Computed values

compound & method & remark & reaction enthalpy at 298 K [kJ/mol] & Gibbs energy of reaction at 100 °C and 1 bar [kJ/mol] & Gibbs energy of reaction at 200 °C and 1 bar [kJ/mol] & Gibbs energy of reaction at 300 °C and 1 bar [kJ/mol] & Gibbs energy of reaction at 400 °C and 1 bar [kJ/mol] \\
\hline
the gas-phase oxidative addition Pt(CH3)2 + HF → PtH(CH3)2F & ωB97M-V//ωB97X-D3(BJ) & this method missed its lab check on transition metals' reaction enthalpies & -23.0 & 25.3 & 38.6 & 52.0 & 65.3 \\